Simulation summary

We ran PBEsol on a (100)-oriented slab of BaFeSi3 (~8 Å thick, indexed on the ordered crystal's axes, outermost Fe replaced by Co) and found that its electronic density of states near the Fermi level (within about 0.2 eV) is 0.686 states/eV per atom. We ran PBEsol on Ba3In4Sr2 in P-3m1 and found that its electronic density of states near the Fermi level (within about 0.2 eV) is 0.650 states/eV per atom, its Hill-averaged shear modulus GH is 14.85 GPa, its Young's modulus E in the Hill approximation is 36.80 GPa, its elastic constant C11 is 50.08 GPa, its elastic constant C12 is 15.20 GPa and its elastic constant C13 is 8.28 GPa.